amorphous InGaZnO4 cooled from the melt at 3 K/ps, O atom (bonded to 1 In, 2 Ga and 1 Zn; 2.77 Å from the defect) at an O vacancy holding one H (charge -1; as H on metal; the missing O was bonded to 3 In; nearest metals In at 1.6 Å, In at 2.1 Å, In at 2.2 Å, Ga at 2.9 Å and Ga at 3.5 Å); HSE06 on r2SCAN geometries (remark: such values missed their lab check; a learned potential made the glass; metals trap two of the electrons, and in HSE06 such forms are almost never as stable as charge +1); quadrupole coupling C_Q of ¹⁷O 5.07 MHz
amorphous mixed oxide of indium, gallium and zinc in the atomic proportions 1:3:2, O atom (bonded to 2 Ga and 1 Zn at 1.85 to 1.93 Å), non-defective cell, melt-quench realization 5; r²SCAN (remark: such values missed their lab check; a learned potential made the glass); quadrupole coupling C_Q of ¹⁷O 5.95 MHz; field-gradient asymmetry η 0.28